DFT results

r2SCAN+rVV10 predicts that Y6MnBi2 (space group P-62m) has a states at Fermi level with spin-orbit coupling of 0.30 per eV per atom.
r2SCAN+rVV10 gives K2Pu2Br7 (space group Cmmm) a states at Fermi level with spin-orbit coupling of 0.85 per eV per atom.
r2SCAN predicts that Sc4Ni3Ir (space group Pmmm) has a states at Fermi level with spin-orbit coupling of 0.59 per eV per atom and a cohesive energy with spin-orbit coupling of 5.15 eV/atom.
r2SCAN gives Sc3Sn (space group P63/mmc) a states at Fermi level with spin-orbit coupling of 0.50 per eV per atom.